Simulation summary

crystal & case & method & remark & initial-state O 1s binding-energy shift (relative to its element's mean in the defect-free film) [eV] & initial-state O 1s binding-energy shift (relative to the same atom without the defect) [eV] \\
\hline
amorphous InGaZnO4 cooled from the melt at 3 K/ps & O atom (bonded to 1 In, 1 Ga and 1 Zn; 3.91 Å from the defect) at interstitial H (charge -1; as a hydroxyl; nearest metals Ga at 2.3 Å, Zn at 2.5 Å, Zn at 2.6 Å, In at 3.0 Å and Zn at 3.1 Å) & DFT (r2SCAN) & not checked against measurements; a learned potential made the glass; it may ionize in a larger cell; metals trap two of the electrons, and in HSE06 such forms are almost never as stable as charge +1; without the cell's charged background, about 0.2 eV higher per unit of positive charge; with the core hole its sign may differ & 0.05 & 0.34 \\